First-principles data

bare Ru(0001), reaction [C3H4F3S]* + Hf(NMe2)4 → NMe2* + [C3H4F3S]Hf(NMe2)3 (Hf(NMe2)4 = tetrakis(dimethylamido)hafnium) at a full inhibitor layer of CF3C2H4SH (bound by CF3C2H4SH → C3H4SF3* + ½ H2; 5.7 per nm²), less one molecule per cell,, 1.57 nm² cell, gas at 10 Pa / transition-state theory on rev-vdW-DF2//r2SCAN+rVV10 (remark: not checked against measurements; a surface atom is drawn up, over an unknown barrier; from a constrained structure, not a true saddle; the reference layer relaxed to a lower form; with estimated vibrations) / log10 of the rate constant from the adsorbed state in s⁻¹ at 250 °C: -46.0
bare Cu(111), reaction Ru(EtCp)2 → Ru(EtCp)* + EtCp* (Ru(EtCp)2 = bis(ethylcyclopentadienyl)ruthenium) at a full inhibitor layer of 1,2,4-triazole (bound by triazole → C2H2N3* + ½ H2; 5.4 per nm²), less one molecule per cell,, 1.48 nm² cell, gas at 10 Pa / transition-state theory on optB88-vdW//r2SCAN+rVV10 (remark: not checked against measurements; a lower path may exist; from a constrained structure, not a true saddle; the inhibitors move aside, over an unknown barrier; with estimated vibrations) / log10 of the rate constant from the adsorbed state in s⁻¹ at 250 °C: -8.2
a-MoO$_{3}$ surface (4.1 OH nm⁻²) representing the native oxide of molybdenum, reaction Ru(tmm)(CO)3 → Ru(tmm)(CO)2* + CO (Ru(tmm)(CO)3 = tricarbonyl(trimethylenemethane)ruthenium) at a full inhibitor layer of acetic acid (bound by AcOH + OH* → C2H3O2* + H2O; 4.1 per nm²), lateral cell area 1.46 nm², under 10 Pa of gas / transition-state theory on rev-vdW-DF2//r2SCAN+rVV10 (remark: not checked against measurements; a structure isn't fully relaxed; from a constrained structure, not a true saddle; one patch of a glass that a learned potential made; the reference layer relaxed to a lower form; with estimated vibrations) / log10 of the rate constant from the adsorbed state in s⁻¹ at 250 °C: -2.2 / decadic logarithm of the reverse reaction rate constant, k in s⁻¹, at 250 °C: 6.0
AlN(0001), with NH2 on three in four of the top Al atoms and NH3 on the rest, carrying the product of N-H* + MoO2(acac)2 → N-MoO(OH)(acac)2*, reaction MoO(OH)(acac)2* + H2 → (MoO(OH)(acac)2·H2)* (with its H-H bond parted), lateral cell area 1.00 nm², under 10 Pa of gas / transition-state theory on HSE06-D3(BJ)//r2SCAN+rVV10 (remark: not checked against measurements; its electronic state is in doubt; the path was followed in a higher electronic state; the polar slab has an unscreened field; the precursor's own reaction is doubtful; the reference surface relaxed to a lower form; with estimated vibrations) / log10 of the rate constant from the adsorbed state in s⁻¹ at 250 °C: -3.3
a-Al$_{2}$O$_{3}$ (7.2 OH/nm²), reaction O-H* + AlMe2(OiPr) → O-AlMe2* + iPrOH (AlMe2(OiPr) = isopropoxodimethylaluminium) at a full inhibitor layer of (dimethylamino)trimethylsilane (bound by SiMe3(NMe2) + H* → SiC3H9* + C2H7N; 2.7 per nm²), lateral cell area 1.11 nm², under 10 Pa of gas / transition-state theory on HSE06-D3(BJ)//r2SCAN+rVV10 (remark: not checked against measurements; one patch of a glass that a learned potential made; the slab has a lower form; the top may be a constrained point on the way into the layer; with estimated vibrations) / log10 of the rate constant from the adsorbed state in s⁻¹ at 250 °C: 2.7 / decadic logarithm of the reverse reaction rate constant, k in s⁻¹, at 250 °C: 2.6 / log10 of the reaction probability per impingement at T = 250 °C: -6.9
Si0.5Ge0.5(100), with OH on each dimer's Si and H on its Ge, on alternate sides of the row, reaction O-[C3H9Si]* + Ru(EtCp)2 → O-Ru(EtCp)* + [C3H9Si]EtCp (Ru(EtCp)2 = bis(ethylcyclopentadienyl)ruthenium) at a full inhibitor layer of (dimethylamino)trimethylsilane (bound by SiMe3(NMe2) + H* → SiC3H9* + C2H7N; 3.3 per nm²), 1.22 nm² cell, gas at 10 Pa / transition-state theory on ωB97M-V//r2SCAN+rVV10 (remark: not checked against measurements; from a constrained structure, not a true saddle; one random arrangement of the alloy; with estimated vibrations) / log10 of the rate constant from the adsorbed state in s⁻¹ at 250 °C: -53.3
Cl-capped silicon (100)-(2×1) surface, one Cl on each atom of the dimers, reaction MoCl5 → MoCl4* + Cl* (opening one of the surface's Si-Si bonds), lateral cell area 1.18 nm², under 10 Pa of gas / transition-state theory on rev-vdW-DF2//r2SCAN+rVV10 (remark: this method missed its lab check on sticking probabilities; a spin crossing wasn't calculated; an upper limit; with estimated vibrations) / log10 of the rate constant from the adsorbed state in s⁻¹ at 250 °C: -6.0
wurtzite CoO(0001) with 5.7 bridging OH per nm² (a model of cobalt's native oxide), reaction C6H11* + H2O → C6H12O + H* at a full inhibitor layer of 3-hexyne (bound by hexyne + H* → C6H11*; 2.8 per nm²), 1.40 nm² cell, gas at 10 Pa / transition-state theory on HSE06-D3(BJ)//r2SCAN+rVV10 (remark: r2SCAN+rVV10 missed its lab check on layers' densities and losses; a higher saddle may lie on the way; a lower path may exist; includes a rearrangement of the surface; with estimated vibrations) / log10 of the rate constant from the adsorbed state in s⁻¹ at 250 °C: -8.2
Cu2O(100) with 5.6 bridging OH per nm² (a model of copper's native oxide), carrying the product of O-H* + Mo(NtBu)2(NMe2)2 → O-Mo(NtBu)2(NMe2)* + HNMe2, reaction Mo(NtBu)2(NMe2)* + H2 → MoH(NtBu)(NHtBu)(NMe2)*, 1.43 nm² cell, gas at 10 Pa / transition-state theory on rev-vdW-DF2//r2SCAN+rVV10 (remark: not checked against measurements; a higher saddle may lie on the way; with estimated vibrations) / log10 of the rate constant from the adsorbed state in s⁻¹ at 250 °C: 3.3
0.50 ML O/W(110) in the (2×1) phase (3-fold hollow sites), reaction Ru(EtCp)2 → Ru(EtCp)* + EtCp* (Ru(EtCp)2 = bis(ethylcyclopentadienyl)ruthenium), lateral cell area 1.13 nm², under 10 Pa of gas / transition-state theory on optB88-vdW//r2SCAN+rVV10 (remark: r2SCAN+rVV10 missed its lab check on sticking probabilities; the saddle covers only part of the step; with estimated vibrations) / log10 of the rate constant from the adsorbed state in s⁻¹ at 250 °C: 1.1
a-SiO$_{2}$ (4.1 OH/nm²), reaction O-[C3H9Si]* + Si(OH)(OtBu)3 → O-Si(OtBu)3* + [C3H9Si]OH (Si(OH)(OtBu)3 = tris(tert-butoxy)(hydroxy)silane) at a full inhibitor layer of (dimethylamino)trimethylsilane (bound by SiMe3(NMe2) + H* → SiC3H9* + C2H7N; 2.8 per nm²), less one molecule per cell,, lateral cell area 1.45 nm², under 10 Pa of gas / transition-state theory on HSE06-D3(BJ)//r2SCAN+rVV10 (remark: not checked against measurements; a higher saddle may lie on the way; one patch of a glass that a learned potential made; the slab has a lower form; with estimated vibrations) / log10 of the rate constant from the adsorbed state in s⁻¹ at 250 °C: -21.9
bare TiN(100), reaction HfCl4 → HfCl3* + Cl* at a full inhibitor layer of ethanol (bound by EtOH → C2H5O* + ½ H2; 6.7 per nm²), 1.78 nm² cell, gas at 10 Pa / transition-state theory on rev-vdW-DF2//r2SCAN+rVV10 (remark: not checked against measurements; from a constrained structure, not a true saddle; the top is only an upper limit; the top may be a constrained point on the way into the layer; with estimated vibrations) / log10 of the rate constant from the adsorbed state in s⁻¹ at 250 °C: -2.1 / decadic logarithm of the reverse reaction rate constant, k in s⁻¹, at 250 °C: -2.4 / log10 of the reaction probability per impingement at T = 250 °C: -16.6